Calculated properties

[r2SCAN] A-site-ordered perovskite Al4Mn3YO12: atomic volume = 9 Å^3/atom
[r²SCAN+rVV10] FeHfI3Cl3 [Pmn21]: highest magnetic moment on any atom = 3.51 μB, net magnetization = 0.00 T, energy by which FM order is favored over the best competing order = -9 meV per magnetic atom
[r2SCAN] bonaccordite (Ni2FeO5B): ρ = 5.23 g/cm^3, formation energy with respect to competing phases = -8 meV per atom, cohesive energy per atom = 5.55 eV/atom; vs experimental value: density = 5.19 g/cm³ (bonaccordite)
[r2SCAN] LiThCu2P2 [P-3m1]: compression modulus = 62 GPa